Task: estimate the r2SCAN result for an In atom (bonded to 5 O at 2.05 to 2.21 Å) in low-density amorphous InGaZnO₄ (4.75 g/cm³) (undefected host, quenched structure no. 1) (remark: such values missed their lab check, which had only other elements; a learned potential made the glass).
Answer: quadrupole coupling C_Q of ¹¹⁵In 306 MHz and field-gradient asymmetry η 0.80

Q: What does ωB97M-V/SMD//B3LYP-D4 give for the intermediate in the aqueous cleavage of the In-O bond of In(OH)2(H2O)-OSn(OH)3 (a cluster model of an oxide of In, Ga, Zn or Sn, such as IGZO or ITO) by F⁻ (3 further explicit waters, etchant at 1 mol/L, a path on which the metal first binds the new group; at this point: with the bond whole and a new group other than water on the metal)?
A: The In-O Wiberg bond order (bond to the leaving group) is 0.38, the intrinsic atomic orbital charge on the central In is 1.62 e, the intrinsic atomic orbital charge on the leaving O is -0.88 e and the In-F Wiberg bond order (new bond) is 0.38.

Q: What does transition-state theory on rev-vdW-DF2//r²SCAN+rVV10 give for bis(ethylcyclopentadienyl)ruthenium adsorbed on a full inhibitor layer of diethyl sulfide (bound by Et2S → C4H9S* + ½ H2; 2.7 per nm²) on bare Cu(111) (1.48 nm² cell) (remark: not checked against measurements; with estimated vibrations)?
A: The log10 of the rate constant of molecular desorption in s⁻¹ (150 °C) is 12.5.

Q: What does HSE06+D3(BJ)//r²SCAN+rVV10 give for a single copper atom supported on bare m-ZrO₂(1̄11) (unreacted with the surface) (remark: the same calculation in r2SCAN+rVV10 missed its lab check)?
A: The binding energy against the free atom (positive if bound) is 1.27 eV.

Task: estimate the PBEsol on r²SCAN geometries result for ruthenium in place of an tantalum atom in amorphous Ta₅₀N₃₂O₁₈ (site-averaged) (remark: not checked against measurements; a learned potential made the glass; some hops differ from the host atom's; sites were chosen for an easy hop of the host's atom).
Answer: binding energy to a neighbouring Ta vacancy (positive if they attract) -0.32 eV

Q: What does RPBE on rescaled r²SCAN geometries give for interstitial F in Al (space group Fm-3m) (under 1 bar of F2, if no compound forms) (remark: not checked against measurements; beyond the dilute limit, so only a formal value)?
A: The log10 of the solubility in F atoms per host atom (100 °C) is 19.7, the log10 of the solubility in F atoms per host atom (400 °C) is 9.3 and the log10 of the solubility in F atoms per host atom (800 °C) is 4.6.

Q: What does PBEsol ΔSCF on HSE06 geometries give for a Si atom (bonded to 1 O at 1.65 Å and 3 Si at 2.32 to 2.39 Å; 1.7 Å from the defect's centre; 1.2 Å into the Si from the interface) at an O vacancy with added H (charge 0; spin moment 1 μB; 1.1 Å into the Si from the interface) in a stack of SiO2 on Si(001) (model 2) (remark: atoms' shifts narrowly missed their lab check; one small model of the interface; the mean of any spin-split line; the passivant doesn't stay bonded at the defect; the frozen core made Si's shifts 12% too large in test molecules)?
A: The core-level Si 2p binding-energy shift (relative to the mean line inside the Si without the defect) is 0.80 eV.

Task: estimate the HSE06 on r²SCAN geometries result for a Zn atom (neighbours O at 1.93, 1.96, 2.02 and 2.19 Å; nearest metal In at 2.96 Å; 2.16 Å from the defect) at an O vacancy (charge +1; the missing O was bonded to 3 In and 1 Zn; nearest metals In at 2.1 Å, Zn at 2.2 Å, In at 2.2 Å, In at 2.6 Å and Ga at 3.3 Å) in a-In–Ga–Zn–O with cation ratio In:Ga:Zn = 2:1:1 (remark: not checked against measurements; a learned potential made the glass; it may ionize in a larger cell; the isotropic part lacks core polarization; this form is never the stable one in HSE06).
Answer: isotropic ⁶⁷Zn hyperfine coupling 39.8 MHz, principal ⁶⁷Zn hyperfine value (smallest in size) 38.1 MHz, principal ⁶⁷Zn hyperfine value (middle in size) 38.4 MHz and principal ⁶⁷Zn hyperfine value (largest in size) 42.8 MHz

Q: What does r²SCAN on r²SCAN+rVV10 geometries give for a slab model of the cubic HfO₂ (111) surface (Fm-3m, free-standing, 5 cation layers) (at +3% biaxial strain, bare, held to its symmetry) (remark: not checked against measurements; keeps its phase only while its symmetry is held)?
A: The surface energy (mean of both faces, relative to the equally strained crystal) is 1.36 J/m², the energy relative to the bulk monoclinic (P21/c) phase without strain is 680.1 meV per cation and the magnitude of the difference between its faces' vacuum levels is 0.00 eV.

Task: estimate the rev-vdW-DF2 result for the reaction AlH3(N(CH3)3)* → AlH3* + N(CH3)3* on Ir(111) precovered with 11.6 Al per nm² (periodic surface cell of 1.03 square nanometres) (remark: this method missed its lab check on clean surfaces' barriers; the barrier may be too high, as the path starts above the reactants' lowest state; the saddle has no imaginary mode on a rigid slab; the search may have missed a lower arrangement of the layer; the clean surface's value is doubtful).
Answer: energy of the transition state less that on the clean surface, both relative to the gas 1.73 eV

Task: estimate the ωB97M-V/SMD//B3LYP-D4 with no outer waters result for the aqueous half-reaction [MoCl3(OH)(H2O)2] + H⁺ + e⁻ ⇌ [MoCl3(H2O)3] (remark: this method missed its lab check; the method's mean absolute error on like measurements is 0.49 V).
Answer: standard reduction potential vs SHE 0.56 V

Q: What does r²SCAN+rVV10 give for a 2-atom Al cluster on monolayer h-BN (lowest heaped or upright form)?
A: The shortest Al-Al distance within the cluster is 2.48 Å, the shortest distance to a surface N atom is 3.02 Å, the net Bader charge on the cluster is 0.03 e, the net Hirshfeld spin moment on the cluster is 1.9 μB and the adhesion energy against the free cluster frozen in this shape (positive if bound) is 0.25 eV.

Q: What does rev-vdW-DF2 on r²SCAN+rVV10 geometries give for one HCl molecule in glassy SiO₂ of low density (bottleneck geometry for a single cell: centre to nearest atom of the empty glass 2.44 Å, ring composition 9 Si and 9 O, shortest guest–glass separation H···O 1.67 Å) (remark: not checked against measurements; the glass is a bond-switching model; the top is approximate, as no saddle converged)?
A: The barrier to permeation (highest point of the easiest path through the glass, relative to the free gas) is 0.01 eV and the barrier to diffusion (highest point of the easiest path through the glass, relative to the lowest site) is 0.38 eV.

Q: What does r²SCAN+rVV10 give for 5-atom Ag cluster on the TiN(111) surface terminated with a monolayer of O substituting for the next N layer (most stable three-dimensional or standing geometry) (remark: an idealized termination)?
A: The shortest Ag-Ag distance within the cluster is 2.61 Å, the shortest distance to a surface O atom is 2.24 Å, the net Bader charge on the cluster is 0.82 e, the net Hirshfeld spin moment on the cluster is 0.0 μB and the adhesion energy against the free cluster frozen in this shape (positive if bound) is 2.71 eV.

Task: estimate the rev-vdW-DF2 result for an antiparallel bilayer of Bi2Se3 on InSe in AbbA CbAcB stacking (atomic planes listed from the bottom, A/B/C for anions, layers strained to share one in-plane unit cell) (remark: not checked against measurements).
Answer: valence band maximum relative to the vacuum above -5.766 eV and conduction band minimum relative to the vacuum above -5.117 eV

Task: estimate the a collision-limit estimate on PBE0-D3(BJ) result for the gas-phase reaction AlMe3(NMe3) → AlMe3 + NMe3 (remark: not checked against measurements).
Answer: log10 of an upper bound on the high-pressure rate constant in s⁻¹ (200 °C) 6.6, log10 of an upper bound on the high-pressure rate constant in s⁻¹ (300 °C) 8.6 and log10 of an upper bound on the high-pressure rate constant in s⁻¹ (400 °C) 10.0

Task: estimate the CCSD(T)//PBE0-D3(BJ) result for the gas-phase reaction Sb(OEt)3 + H2O → Sb(OH)(OEt)2 + EtOH (remark: not checked against measurements).
Answer: reaction enthalpy at 298 K 6.1 kJ/mol

Task: estimate the rev-vdW-DF2 on r²SCAN+rVV10 geometries result for the reaction Na-O + H2O → Na-OH + H-O of one molecule with one Na-O bond in vitreous Na₂Si₂O₅ (at one typical 2.23 Å bond of the attacked NaO5 unit, leaving-group O attached to 1 Si and 3 Na, its other bonds at 97°, 97° and 134° to this one) (remark: barely checked against measurements; a learned potential made the glass; other bonds change too; probably about 0.2 eV too low, to judge by coupled cluster on molecules; the search is unsure in glasses with a metal; the attacked bond doesn't fully break).
Answer: transition-state energy (relative to the free gas and the empty glass) 0.82 eV

Q: What does HSE06 give for Mg(Sn) in rutile tin(IV) oxide (space group P4₂/mnm, No. 136) (charge -1, spin 1/2, about Cs symmetry, nucleus: O with 2 Sn at 2.01 to 2.02 Å and 1 Mg at 2.08 Å, 2.92 Å from the atom with the most spin, mean of 2 alike)?
A: The net p spin on the atom (in its PAW sphere) is 0.019 electrons.

Task: estimate the ωB97M-V/SMD//B3LYP-D4 with 12 explicit outer waters result for [Cu(CH₄N₂O)(H₂O)₅]2+ in water (octahedral, doublet, ligand bound by 1 carbonyl O; ligand, in any protonation state: urea).
Answer: total intrinsic atomic orbital charge on the outer waters 0.54 e

Task: estimate the LDA result for lanthanum and tantalum co-doped Hf₀.₅Zr₀.₅O₂, antipolar orthorhombic phase (Pbca), at 6.25% and 6.25% of cation sites, respectively (unstressed, disorder represented by a single Hf₁₄Zr₁₄La₂Ta₂O₆₄ quasirandom cell) (remark: not checked against measurements).
Answer: shortest edge of the pseudocubic cell 5.006 Å, middle edge of the pseudocubic cell 5.051 Å and longest edge of the pseudocubic cell 5.208 Å

Task: estimate the r²SCAN+rVV10 result for the reaction GeH4(g) → GeH3* + H* (dissociative adsorption) at the two atoms of one dimer (bare Si and bare Si) on clean Si(001)-2×1 treated in a periodic cell of four dimers (1.18 nm² simulation cell).
Answer: zero-point correction to the activation barrier (from the adsorbed state) -0.03 eV, zero-point correction to the transition-state energy (relative to the separated reactants) 0.00 eV, zero-point correction to the adsorption energy before reaction 0.03 eV and zero-point correction to the reaction energy (from the separated reactants to the product) 0.05 eV

Task: estimate the ωB97M-V/SMD//B3LYP-D4 result for the second transition state in the aqueous cleavage of the Si-O bond of Si(CH2SiH3)(OH)2-OSiH3 (a cluster model of a low-k film or a silane's monolayer) by HF with H3O⁺ (3 further explicit waters, etchant at 1 mol/L, its parts already together, associative path; at this point: H transfer).
Answer: Si-O Wiberg bond order (bond to the leaving group) 0.71, intrinsic atomic orbital charge on the central Si 1.83 e and intrinsic atomic orbital charge on the leaving O -1.01 e

Q: What does r²SCAN with HSE06 band edges give for In(Zr) in HfZrO₄ (hafnium zirconate) (space group Cmmm, No. 65) (optimal growth conditions for doping, In at -2.98 eV and Zr at -9.04 eV on a chemical-potential scale where the pure elements are 0) (remark: the host itself is unstable; the chemical potentials are unsure; not checked against measurements)?
A: The formation energy with Fermi level at valence band top (charge +1) is 2.19 eV, the formation energy with Fermi level at valence band top (charge -1) is 2.46 eV and the formation energy with Fermi level in mid gap is -0.19 eV.

Task: estimate the rev-vdW-DF2 result for tmeda adsorbed on Ni(111) (tmeda: tetramethylethylenediamine).
Answer: zero-point energy change on adsorption 0.05 eV, net Bader charge on the adsorbate 0.08 e, work function change on adsorption (one adsorbate per 0.85 nm²) -2.05 eV and highest harmonic wavenumber of the adsorbate 3023 cm-1

Task: estimate the detailed balance with unit sticking on RPBE//rev-vdW-DF2 result for MoOF₄_ads on molybdenum (321) (remark: the same calculation in rev-vdW-DF2 missed its lab check on binding energies; some starts fell apart, so it may be short-lived).
Answer: log10 of the desorption rate constant in s⁻¹ (200 °C) -11.0, log10 of the desorption rate constant in s⁻¹ (300 °C) -6.1 and log10 of the desorption rate constant in s⁻¹ (400 °C) -2.6

Q: What does transition-state theory on HSE06-D3(BJ)//r²SCAN+rVV10 give for the reaction [C6H6N]* + Ru(tmm)(CO)3 → [C6H6N]Ru(tmm)(CO)2* + CO (Ru(tmm)(CO)3 = tricarbonyl(trimethylenemethane)ruthenium) at a full inhibitor layer of aniline (bound by aniline + OH* → C6H6N* + H2O; 4.5 per nm²) on non-crystalline Al₂O₃ with 7.2 surface OH groups per square nanometer (1.11 nm² supercell, gas pressure 10 Pa) (remark: not checked against measurements; from a constrained structure, not a true saddle; one patch of a glass that a learned potential made; the final products' energy is unknown; the slab has a lower form; with estimated vibrations)?
A: The log10 of the net rate per site in s⁻¹, ignoring competing reactions (150 °C) is -84.4, the log10 of the net rate per site in s⁻¹, ignoring competing reactions (250 °C) is -68.6 and the log10 of the net rate per site in s⁻¹, ignoring competing reactions (350 °C) is -57.8.

Task: estimate the PBEsol result for gallium-doped Hf₀.₅Zr₀.₅O₂ in the polar Pca2_1 phase, Ga on 12.5% of cation sites with compensating V_O on 3.12% of O sites ((001) film, 0% biaxial strain, Hf₁₄Zr₁₄Ga₄O₆₂ SQS cell, single domain, axis 1 = long axis, axis 3 ∥ P (fluorite reference)) (remark: not checked against measurements).
Answer: elastic constant C11 307 GPa, elastic constant C22 350 GPa, elastic constant C33 356 GPa, elastic constant C23 123 GPa, elastic constant C13 97 GPa and elastic constant C12 122 GPa

Task: estimate the a collision-limit estimate on PBE0-D3(BJ) result for the gas-phase reaction Cr(C6H6)(CO)3 → Cr(CO)3 + C6H6 (remark: not checked against measurements; a ground state's spin is unsure).
Answer: log10 of an upper bound on the high-pressure rate constant in s⁻¹ (200 °C) -7.7, log10 of an upper bound on the high-pressure rate constant in s⁻¹ (300 °C) -2.7 and log10 of an upper bound on the high-pressure rate constant in s⁻¹ (400 °C) 0.9

Task: estimate the PBEsol result for the band of the torsion of OH bonded to Ga (the 2nd highest in wavenumber of 4 such; 2 modes per cell) on GaN(0001), with OH on three in four of the top Ga atoms and H2O on the rest (1.0 nm² cell) (remark: not checked against measurements; the slab has an unscreened polarization field; rough, from few k-points).
Answer: infrared intensity (per cell, summed over both in-plane directions) 250 km/mol

Task: estimate the r²SCAN-D4//PBE0-D3(BJ) result for the gas-phase reaction Cu(acac)(PMe3) → Cu(acac) + PMe3 (acac: acetylacetonato) (remark: this method missed its lab check).
Answer: bond dissociation enthalpy at 298 K 200.1 kJ/mol

Task: estimate the transition-state theory on HSE06-D3(BJ)//r²SCAN+rVV10 result for the reaction O-H* + Hf(NMe2)4 → O-Hf(NMe2)3* + HNMe2 (Hf(NMe2)4 = tetrakis(dimethylamido)hafnium) at a full inhibitor layer of butanethiol (bound by BuSH + OH* → C4H9S* + H2O; 3.1 per nm²) on amorphous Ta2O5 with 4.7 OH per nm² (1.27 nm² cell, gas at 10 Pa) (remark: not checked against measurements; from a constrained structure, not a true saddle; one patch of a glass that a learned potential made; the slab has a lower form; with estimated vibrations).
Answer: log10 of the net rate per site in s⁻¹, ignoring competing reactions (150 °C) -1.2, log10 of the net rate per site in s⁻¹, ignoring competing reactions (250 °C) -2.3 and log10 of the net rate per site in s⁻¹, ignoring competing reactions (350 °C) -3.0